amorphous Si2N2O, reaction Si-N + HBr → Si-Br + H-N of one molecule with one Si-N bond, at the bond with the lowest transition state found
functional: PBE0-D3(BJ) on r²SCAN+rVV10 geometries
remark: barely checked against measurements; a learned potential made the glass; probably about 0.2 eV too low, to judge by coupled cluster on molecules; the molecule may have easier ways to react; the attacked bond doesn't fully break
ΔE‡ relative to the molecule's lowest minimum beside the bond: 0.25 eV

CHF3 adsorbed on bare β-Si3N4(0001), coverage 0.67 per nm², intact
functional: r²SCAN+rVV10
remark: not checked against measurements; the surface is metastable, as it has a lower form; at best metastable, as a reacted form is lower in r2SCAN+rVV10
energy of adsorption, negative when adsorption is favorable: -0.95 eV

the gas-phase ion-pair formation e⁻ + SiFCl3 → SiCl3⁺ + F⁻ + e⁻
functional: B2GP-PLYP-D3(BJ)//ωB97X-D3(BJ)
remark: not checked against measurements
thermochemical threshold at 0 K: 11.01 eV

MoP (P-6m2), vacancy-mediated Cu diffusion, replacing phosphorus, with a phosphorus-site vacancy as its partner
functional: RPBE on r²SCAN geometries
remark: not checked against measurements
solute–vacancy binding energy (positive = attractive): -0.01 eV

second intermediate in the aqueous cleavage of the Si-O bond of Si(NH2)3-OSiH3 (a cluster model of silicon oxynitride) by HF, 3 further explicit waters, etchant at 1 mol/L, associative path; at this point: adduct
functional: ωB97M-V/SMD//B3LYP-D4
WBI(Si–O_leaving): 0.65
IAO-derived charge of the silicon center: 1.78 e
partial charge on the leaving oxygen from intrinsic atomic orbital analysis: -1.03 e

amorphous InGaZnO4 of low density (5.53 g/cm³), Ga atom (bonded to 4 O; 3.32 Å from the defect) at an O vacancy (charge +2; the missing O was bonded to 1 In, 1 Ga and 1 Zn; nearest metals Ga at 2.0 Å, Zn at 2.1 Å, In at 2.3 Å, Ga at 2.6 Å and Ga at 3.3 Å)
functional: r²SCAN
remark: not checked against measurements; a learned potential made the glass; includes a lasting rearrangement of the glass; without the cell's charged background, about 0.2 eV higher per unit of positive charge; with the core hole its sign may differ
initial-state contribution to the Ga 1s binding energy shift from the average over Ga atoms in the defect-free film: 0.06 eV
initial-state chemical shift of the Ga 1s XPS binding energy from the same atom's defect-free value: 0.08 eV

amorphous InGaZnO_x (In/Ga/Zn molar ratio 2/1/2), In atom (bonded to 5 O at 2.04 to 2.30 Å), no defects, quench #2
functional: r²SCAN
remark: such values missed their lab check, which had only other elements; a learned potential made the glass
¹¹⁵In nuclear quadrupole coupling constant (C_Q): -243 MHz
EFG asymmetry parameter η: 0.67

vacancy of Ge in unsupported monolayer GeSe in the puckered phase
functional: r²SCAN+rVV10
remark: an unsure charge correction; such values missed their lab check
transition level ε(0/+2) measured from the VBM: -0.49 eV
transition level ε(0/+2) measured down from the CBM: 2.10 eV
charge-state transition energy E(+2/0) on the absolute vacuum scale: -5.48 eV
transition level ε(-2/0) measured from the VBM: 0.95 eV
transition level ε(-2/0) measured down from the CBM: 0.66 eV
charge-state transition energy E(0/-2) on the absolute vacuum scale: -4.04 eV

amorphous InGaZnO_x (In/Ga/Zn molar ratio 4/2/3), O atom (bonded to 2 In and 1 Ga; 3.10 Å from the defect) at an O vacancy holding two H (charge +2; as one H on metal and a hydroxyl; the missing O was bonded to 1 In, 1 Ga and 2 Zn; nearest metals Ga at 1.8 Å, Zn at 2.1 Å, In at 2.5 Å, Zn at 2.9 Å and Zn at 3.5 Å)
functional: r²SCAN
remark: not checked against measurements; a learned potential made the glass; without the cell's charged background, about 0.2 eV higher per unit of positive charge; with the core hole its sign may differ
initial-state contribution to the O 1s binding energy shift from the average over O atoms in the defect-free film: 0.15 eV
initial-state chemical shift of the O 1s XPS binding energy from the same atom's defect-free value: 0.16 eV

the reaction Al(CH3CH(CH2)CH3)2* + ScBr3* → Al(CH3CH(CH2)CH3)2Br* + ScBr2* on Al/Sc-terminated Al3Sc(111)
functional: rev-vdW-DF2
remark: this method missed its lab check; no saddle was found on the path
barrier along the proposed path, relative to the separately adsorbed reactants: 0.90 eV

the gas-phase dissociation Zn(SiCl3)Cl⁺ → Zn(SiCl3)⁺ + Cl
functional: ωB97M-V//ωB97X-D3(BJ)
remark: not checked against measurements
dissociation energy D_0: 1.78 eV

*CHC(O)O + *O → *CC(O)O + *OH on Ru(10-15)
functional: r²SCAN+rVV10//rev-vdW-DF2
remark: the same calculation in rev-vdW-DF2 missed its lab check
barrier height from the separately adsorbed reactants: 1.83 eV

a free-standing (011) film of 6 cation layers cut from polar orthorhombic (Pca21) HfO2, polar axis c, with 3 H2O taken up on each face and 1 × (H⁺ taken off on the positive face and H⁺ added on the negative face) per 37 Å² cell
functional: r²SCAN+rVV10
remark: not checked against measurements
interlayer relaxation between cation layers 1 and 2 relative to the bulk (numbered from the positive polar surface): -6.2 %
interlayer relaxation between cation layers 2 and 3 relative to the bulk (numbered from the positive polar surface): 3.1 %
interlayer relaxation between cation layers 3 and 4 relative to the bulk (numbered from the positive polar surface): -1.1 %
interlayer relaxation between cation layers 4 and 5 relative to the bulk (numbered from the positive polar surface): 1.6 %
interlayer relaxation between cation layers 5 and 6 relative to the bulk (numbered from the positive polar surface): -4.5 %

tetragonal (P42/nmc) HfO2 with Sn on 6.25% of the cation sites, clamped to the polar phase's (111) plane at -2% biaxial strain, in its own lowest orientation, one quasi-random Hf30Sn2O64 cell
functional: r²SCAN
remark: not checked against measurements; the tetragonal cell is distorted, and is tetragonal only on average
mean electronic dielectric constant: 4.59

NZr (Fm-3m), free-standing 0.81 nm diameter [110] nanowire, 14 atoms per unit cell, composition Zr7N7
functional: RPBE on rescaled r²SCAN geometries
maximum atomic magnetic moment: 0.45 μB
minimum local magnetic moment (negative if antiparallel to the largest): 0.00 μB
sum of local magnetic moments per 14-atom cell: 1.08 μB

O at the Σ11(332)[1-10] STGB in bcc Mo, interstitial impurity, 1.07 impurity atoms per nm²
functional: PBEsol + Landauer transport
remark: the same calculation in r2SCAN missed its lab check on pure metals' clean boundaries; may not be converged
change in specific resistance relative to the clean grain boundary: 0.008 fΩ m²
resistance-area product: 0.894 fΩ m²
mean electron reflectance: 52.7 %
Landauer conductance per unit area: 0.5898 ×10¹⁵ S/m²

self-trapped holes (a peroxide at charge +2) in amorphous In-Ga-Zn oxide (In:Ga:Zn = 1:1:2), on atoms within a few Å of an O site at the top of the valence band, originally bonded to Zn at 1.93 Å, In at 2.13 Å, Zn at 2.15 Å, In at 2.45 Å
functional: HSE06 (relaxed in HSE06)
remark: a learned potential made the glass; not checked against measurements, and a related check on crystals missed; one site in one model
transition level ε(0/+1) measured down from the CBM: 2.25 eV
transition level ε(0/+1) measured from the VBM: 0.30 eV

zircon (O4SiZr), vacant Si site, q = -4
functional: r²SCAN
remark: such values missed their lab check; the frozen core may make Si's shifts 10 to 20% too large
initial-state shift in Si 2p core-electron binding energy (ΔCEBE) from its perfect-crystal value, for a single atom 3.6 Å from the defect center: -0.98 eV

amorphous oxide of Ga and Zn in the atomic ratio 5:1, O atom (bonded to 3 Ga; 2.83 Å from the defect) at interstitial H (charge -1; as a hydroxyl; nearest metals Ga at 2.3 Å, Zn at 2.4 Å, Ga at 2.5 Å, Ga at 2.6 Å and Ga at 2.7 Å)
functional: LAK on r²SCAN geometries
remark: such values missed their lab check; a learned potential made the glass; metals trap two of the electrons, and in HSE06 such forms are almost never as stable as charge +1; includes a lasting rearrangement of the glass
¹⁷O quadrupolar coupling constant C_Q: 4.64 MHz

V_N–C_B pair in isolated 1L h-BN
functional: HSE06
remark: such sites, shapes and spins missed their lab check
total magnetic moment (spin only) in charge state -2: 0.0 μB
nearest-neighbor C–N distance in charge state -2: 1.40 Å
C Bader charge, charge state -2: -0.07 e

monoclinic O2Zr (P21/c), As incorporated on the Zr sublattice, charge 0, spin 1/2, about C1 symmetry, nucleus: O with 1 As at 1.78 Å and 2 Zr at 2.18 to 2.25 Å, 1.78 Å from the atom with the most spin
functional: DD-PBE0 on HSE06 geometries
remark: this charge is never the stable one
isotropic part of the ¹⁷O hyperfine tensor: -37.9 MHz
axial component of the ¹⁷O hyperfine tensor, (A∥ − A_iso)/2: -15.6 MHz
nuclear quadrupole coupling constant of ¹⁷O: -7.17 MHz
Voronoi spin population of the atom: 0.089 electrons

monoclinic (P21/c) Hf0.5Zr0.5O2 with Al on 6.25% of the cation sites and compensating vacancies on 1.56% of the O sites, clamped to the polar phase's (001) plane at +2% biaxial strain, in its own lowest orientation, one quasi-random Hf15Zr15Al2O63 cell
functional: HSE06 on r²SCAN+rVV10 geometries
remark: not checked against measurements
E_HOMO − E_HOMO(polar Pca2_1 film), anion-aligned: 0.09 eV
CBM relative to the polar Pca21 film's CBM, anion-aligned: 0.46 eV

4H-SiC(0001):H, reaction NH3(g) + H* → NH2* + H2(g) (exchange with a surface group; the two bonds swap partners) at a surface Si atom, cell cross-section 0.98 nm² parallel to the surface
functional: r²SCAN+rVV10
remark: not checked against measurements
forward reaction barrier from the adsorbed state: 1.40 eV
ΔE‡ measured from the infinitely separated reactants: 1.30 eV
reverse barrier from the adsorbed products: 1.87 eV
maximum uphill energy along the full pathway through desorption, from any state to any later one: 1.40 eV

w-AlN:In with In at 4.17% of cation sites, cell and ions relaxed to zero stress, one Al46In2N48 SQS cell, single ferroelectric domain
functional: HSE06
remark: the same calculation in r2SCAN+rVV10 missed its lab check
piezoelectric tensor component d33: 5.2 pm/V
piezoelectric tensor component d31: -2.2 pm/V
piezoelectric tensor component d15: -2.8 pm/V
d33,f of a substrate-clamped film along the c axis: 3.95 pm/V

wurtzite ZnO (P63mc), vacancy of O, charge +1, spin 1/2, about C3v symmetry, nucleus: Zn with 4 O at 1.96 to 1.97 Å, 3.25 Å from the atom with the most spin
functional: HSE06
remark: this charge is never the stable one; the isotropic part lacks core polarization
isotropic part of the zinc-67 hyperfine coupling: -4.61 MHz
Zn-67 anisotropic HFCC A_dip (A∥ = A_iso + 2A_dip): 0.10 MHz

α-cristobalite SiO2(101) with 4.9 Q3 silanols per nm², etch step (*NH)2(*O)SiF + HCl(g) → (*NH)(*O)SiClF···*NH2 (HCl adding across the Si-N back bond; NH in place of two of the site's O neighbours), simulation cell with a 1.63 nm² cross-section parallel to the surface
functional: rev-vdW-DF2//r²SCAN+rVV10
remark: not checked against measurements
adsorption energy of the reactant in the initial state, negative when bound: -0.35 eV
reaction energy from the separated reactants to the product: 0.00 eV

dissociative electron attachment to gas-phase AlCl(NH2)2 producing AlCl(NH2)⁻ and NH2
functional: PBE0-D3(BJ)//ωB97X-D3(BJ)
remark: not checked against measurements
thermochemical threshold at 0 K: 2.77 eV

gaseous SbMe2⁺, singlet, cation of: dimethylantimony
functional: ωB97X-D3(BJ)
Hirshfeld partial charge on antimony: 0.84 e
q_Hirshfeld per Me ligand: 0.08 e

calcium- and silicon-codoped wurtzite Al0.67Sc0.33N, with 8.33% and 8.33% of cation sites occupied, respectively, σ = 0, single SQS configuration, Al24Sc16Si4Ca4N48
functional: r²SCAN+rVV10
unit-cell volume per cation site: 23.84 Å^3
c/a ratio: 1.525
mean wurtzite u value: 0.3958

one Hf atom on free-standing graphene with a trivacancy, where it lands, in a periodic sheet of 69 atoms
functional: r²SCAN+rVV10
Φ (atom side): 4.23 eV

the gas-phase dissociative ionization e⁻ + Ta(NH2)4 → Ta(NH2)3⁺ + NH2 + 2 e⁻
functional: r²SCAN-D4//ωB97X-D3(BJ)
remark: not checked against measurements
thermochemical threshold at 0 K: 9.27 eV

non-crystalline TiO2 with 4.1 surface OH groups per square nanometer, reaction O-[C6H11]* + HfCl4 → O-HfCl3* + [C6H11]Cl at a full inhibitor layer of 3-hexyne (bound by hexyne + H* → C6H11*; 2.7 per nm²), less one molecule per cell,, cell footprint 1.46 nm²
functional: rev-vdW-DF2//r²SCAN+rVV10
remark: not checked against measurements; one patch of a glass that a learned potential made; the separated products may be too high
reaction energy from the separated reactants to the separated products: -0.09 eV